DFT results

We ran DFT (PBEsol) on Ta2WMoN4 [Pmm2] and found that its mean atomic volume is 10.3 Å3/atom.
When Pd4S [P-42_1c] (+2.4% axial strain in the [100] direction) is calculated with PET-OMat-S (machine-learned potential), the mean atomic volume is 15.3 Å3/atom.
When NbAgNi4 [F-43m] is calculated with BEEF-vdW, the mean atomic volume is 13.0 Å3/atom.
When KAg2PO4 [I-42m] is calculated with DFT (PBEsol), the mean atomic volume is 14.1 Å3/atom.